diamond cubic silicon (Fd-3m, cubic), Al-N pair (Al_Si–N_Si), charge -1, spin 1/2, about Cs symmetry, nucleus: Si with 4 Si at 2.36 Å, 5.87 Å from the atom with the most spin
functional: r2SCAN on HSE06 geometries
integrated spin magnetization in the atom's Voronoi volume: 0.017 electrons

4H-silicon carbide (P6_3mc, hexagonal), vacancy-O pair (Vac_Si–O_i), 4H polytype, charge +1, spin 1/2, on the hexagonal site of Si, about Cs symmetry, nucleus: Si with 4 C at 1.87 to 1.90 Å, 4.57 Å from the atom with the most spin, mean of 2 alike
functional: HSE06
remark: a lower, rearranged state exists
integrated spin magnetization in the atom's Voronoi volume: 0.007 electrons
s-projected spin magnetization within the atom's PAW sphere: 0.001 electrons
p-orbital spin population in the atom's PAW sphere: 0.003 electrons
d-orbital spin population in the atom's PAW sphere: 0.001 electrons